DFT results

- F11 O1 V4 (P-1, no. 2): r2SCAN+U shifted to the HSE06 gap photon energy hν at the 1 per micron onset of direct absorption 3.20 eV, computed energy difference ΔE (absorption onset minus band gap) 0.29 eV, photon energy hν at the 10 per micron onset of direct absorption 3.47 eV, 589 nm absorption coefficient due to k-conserving transitions 0.00 per μm, maximum theoretical PV efficiency for a 0.5-micrometer-thick absorber (direct absorption only) 3.2 %
- Cu6 O8 Y1 (Fm-3m, no. 225): r²SCAN B0 144 GPa
- As3 In1 Rh4 Sr2 (P-4m2, no. 115): r²SCAN L* (CIELAB colour) 78, redness (a*) 1, b* value 8, chroma C* 8
- Nb1 Ni9 Si2 (P4/mmm, no. 123): r²SCAN enthalpy of formation -0.36 eV atom⁻¹
- F1 Ni1 Sb1 (Pmmn, no. 59): r²SCAN ε′(633 nm) 0.22, ε″(633 nm) 14
- NiPd3Sn2 (Ibam): r²SCAN Sn 5p PDOS per atom integrated over occupied states 2.7, mean energy of the filled tin 5p states measured from the Fermi level -4.04 eV
- cubic cadmium peroxide (Pa-3, no. 205): r²SCAN shear modulus 39.4 GPa, elastic modulus 107 GPa, Poisson's ratio σ 0.36, crystallographic density Dx 6.39 g/cm^3, bulk modulus 126 GPa, universal elastic anisotropy (AU) 0.08
- C18H17ClFNOS (P2_1, no. 4): r2SCAN+rVV10 effective mass of electrons 7.00 m₀
- Ba2 Bi1 Nd1 O6 (C2/m, no. 12): r²SCAN absolute value of eQV_zz/h at the bismuth nucleus 14.2 MHz, highest pure quadrupole resonance frequency of bismuth 2.29 MHz
- Co3 Li4 Ni1 O16 P4 (Pm, no. 6): r2SCAN+U nearest-neighbour P–O distance 1.52 Å, nearest-neighbour Co–O distance 2.05 Å, nearest-neighbour Ni–O distance 2.05 Å, nearest-neighbour Li–O distance 2.07 Å
- C30H30O6S2 (C2, no. 5): r2SCAN + spin-orbit coupling magnitude of the valence-band spin splitting 0.00 meV, conduction-band spin splitting 0.00 meV
- C14H16Cl2N4O4 (C2/c, no. 15): HSE06 computed band gap 4.00 eV